rev-vdW-DF2//r2SCAN+rVV10 predicts that the reaction SiH3* → SiH3(g) (desorption of a radical) at a surface Si atom on 4H-SiC(0001) that is otherwise covered with H (a neighbouring Si bears H, 0.98 nm² cell) (remark: not checked against measurements) has a desorption energy of 3.11 eV.

r2SCAN+rVV10 gives the reaction Ga(CH3)2* → GaCH3* + CH3(g) (desorption of a radical) at a surface As atom at the trench's edge on otherwise pristine GaAs(001)-(2×4)β2 (2.55 nm² cell) (remark: not checked against measurements; includes a rearrangement of the surface) a desorption energy of 2.95 eV.